DFT results

the reaction Ti(N(CH3)2)3* → Ti(N(CH3)2)2* + N(CH3)2* on Al-terminated γ-TiAl(110)
functional: harmonic transition-state theory on rev-vdW-DF2
remark: this method missed its lab check on barriers; the program warned about an electronic state
log10(k<sub>f</sub>/s⁻¹) at 200 °C: 2.4
log10(k<sub>f</sub>/s⁻¹) at 300 °C: 4.2
log10(k<sub>f</sub>/s⁻¹) at 400 °C: 5.5
base-10 logarithm of the per-site reverse rate constant in s⁻¹ at 300 °C and unit coverages: 3.4

reaction AlH2* + CuI* → AlH2I* + Cu* on Cu(111)
functional: harmonic transition-state theory on rev-vdW-DF2
remark: this method missed its lab check on barriers; close to its periodic image, so may depend on the cell's size; a lower minimum lies just before the saddle
base-10 logarithm of the per-site forward rate constant in s⁻¹ at 200 °C and unit coverages: 12.8
base-10 logarithm of the per-site forward rate constant in s⁻¹ at 300 °C and unit coverages: 12.7
base-10 logarithm of the per-site forward rate constant in s⁻¹ at 400 °C and unit coverages: 12.6

CHCHCH<sub>2</sub>O* + O* → CCHCH<sub>2</sub>O* + OH* on Co(0001)
functional: harmonic transition-state theory on optB88-vdW//rev-vdW-DF2
remark: the same calculation in rev-vdW-DF2 missed its lab check on barriers
base-10 logarithm of the per-site forward rate constant in s⁻¹ at 200 °C and unit coverages: 3.4
base-10 logarithm of the per-site forward rate constant in s⁻¹ at 300 °C and unit coverages: 5.1
base-10 logarithm of the per-site forward rate constant in s⁻¹ at 400 °C and unit coverages: 6.3
base-10 logarithm of the per-site reverse rate constant in s⁻¹ at 300 °C and unit coverages: 5.1

loss of one Cl atom from adsorbed SiBr<sub>3</sub>Cl to the surface, forming SiBr<sub>3</sub>* and Cl*, on Si-terminated TiSi<sub>2</sub> (C54) (111)
functional: harmonic transition-state theory on optB88-vdW//rev-vdW-DF2
remark: the same calculation in rev-vdW-DF2 missed its lab check on barriers
log10(k<sub>f</sub>/s⁻¹) at 200 °C: 6.4
log10(k<sub>f</sub>/s⁻¹) at 300 °C: 7.5
log10(k<sub>f</sub>/s⁻¹) at 400 °C: 8.2
base-10 logarithm of the per-site reverse rate constant in s⁻¹ at 300 °C and unit coverages: 0.1
log10 of the fraction of gas-phase collisions with the surface that lead to reaction at 300 °C: -4.8

reaction SiCl* + H* → HCl* + Si* on Si-terminated CoSi<sub>2</sub>(111)
functional: harmonic transition-state theory on rev-vdW-DF2
remark: this method missed its lab check on barriers
base-10 logarithm of the per-site forward rate constant in s⁻¹ at 200 °C and unit coverages: -4.0
base-10 logarithm of the per-site forward rate constant in s⁻¹ at 300 °C and unit coverages: -0.9
base-10 logarithm of the per-site forward rate constant in s⁻¹ at 400 °C and unit coverages: 1.4
base-10 logarithm of the per-site reverse rate constant in s⁻¹ at 300 °C and unit coverages: 8.9

bond scission of adsorbed CH<sub>3</sub>CH that gives CH<sub>2</sub>CH* and H* on ruthenium (0001)
functional: harmonic transition-state theory on rev-vdW-DF2
remark: this method missed its lab check on barriers
log10(k<sub>f</sub>/s⁻¹) at 200 °C: 10.3
log10(k<sub>f</sub>/s⁻¹) at 300 °C: 10.7
log10(k<sub>f</sub>/s⁻¹) at 400 °C: 11.0
base-10 logarithm of the per-site reverse rate constant in s⁻¹ at 300 °C and unit coverages: 7.6

the reaction AlCl3* → AlCl2* + Cl* on Al-terminated Al3Ta(110)
functional: harmonic transition-state theory on r²SCAN+rVV10//rev-vdW-DF2
remark: the same calculation in rev-vdW-DF2 missed its lab check on barriers
log10(k<sub>f</sub>/s⁻¹) at 200 °C: 6.5
log10(k<sub>f</sub>/s⁻¹) at 300 °C: 7.7
log10(k<sub>f</sub>/s⁻¹) at 400 °C: 8.5
base-10 logarithm of the per-site reverse rate constant in s⁻¹ at 300 °C and unit coverages: 11.8
log10 of the fraction of gas-phase collisions with the surface that lead to reaction at 300 °C: 0.0

bond scission of adsorbed CH<sub>2</sub>CHCC that gives CHCHCC* and H* on molybdenum (111)
functional: harmonic transition-state theory on rev-vdW-DF2
remark: this method missed its lab check on barriers
log10(k<sub>f</sub>/s⁻¹) at 200 °C: 7.4
log10(k<sub>f</sub>/s⁻¹) at 300 °C: 8.3
log10(k<sub>f</sub>/s⁻¹) at 400 °C: 9.0
base-10 logarithm of the per-site reverse rate constant in s⁻¹ at 300 °C and unit coverages: 5.0

HCOOH(ads) → HCOO(ads) + H(ads) on Rh(111) at a CO precoverage of 6.0 nm⁻², slab area 1.01 × 10⁻¹⁴ cm² per cell
functional: harmonic transition-state theory on optB88-vdW//rev-vdW-DF2
remark: the same calculation in rev-vdW-DF2 missed its lab check on clean surfaces' barriers
log10(k<sub>f</sub>/s⁻¹) at 200 °C: 7.7
log10(k<sub>f</sub>/s⁻¹) at 300 °C: 8.4
log10(k<sub>f</sub>/s⁻¹) at 400 °C: 9.0
base-10 logarithm of the per-site reverse rate constant in s⁻¹ at 300 °C and unit coverages: 5.2

splitting of surface-bound SiH<sub>4</sub> into surface-bound SiH<sub>3</sub> and one hydrogen adatom on the nickel/silicon-terminated (010) face of NiSi (b the shortest axis, c the longest)
functional: harmonic transition-state theory on r²SCAN+rVV10//rev-vdW-DF2
remark: the same calculation in rev-vdW-DF2 missed its lab check on barriers
log10(k<sub>f</sub>/s⁻¹) at 200 °C: 11.6
log10(k<sub>f</sub>/s⁻¹) at 300 °C: 11.9
log10(k<sub>f</sub>/s⁻¹) at 400 °C: 12.1
log10 of the fraction of gas-phase collisions with the surface that lead to reaction at 300 °C: 0.0

SiH<sub>3</sub>SiH<sub>2</sub>SiH<sub>2</sub>(ads) → SiH<sub>2</sub>SiH<sub>2</sub>(ads) + SiH<sub>3</sub>(ads) on hexagonal MoSi<sub>2</sub>(10-11) (Si termination)
functional: harmonic transition-state theory on rev-vdW-DF2
remark: this method missed its lab check on barriers; a bond is so stretched that an adsorbate may be little more than its pieces; only an estimate, as no saddle converged; further bonds break past the saddle
log10(k<sub>f</sub>/s⁻¹) at 200 °C: 4.2
log10(k<sub>f</sub>/s⁻¹) at 300 °C: 5.7
log10(k<sub>f</sub>/s⁻¹) at 400 °C: 6.8

splitting of surface-bound Ti(N(CH<sub>3</sub>)<sub>2</sub>)(NH) into Ti(NH) and N(CH<sub>3</sub>)<sub>2</sub> adsorbates on the nitrogen/titanium-terminated (100) face of TiN
functional: harmonic transition-state theory on rev-vdW-DF2
remark: this method missed its lab check on barriers; an earlier saddle may be higher
log10(k<sub>f</sub>/s⁻¹) at 200 °C: -4.3
log10(k<sub>f</sub>/s⁻¹) at 300 °C: -1.2
log10(k<sub>f</sub>/s⁻¹) at 400 °C: 0.9
base-10 logarithm of the per-site reverse rate constant in s⁻¹ at 300 °C and unit coverages: 11.0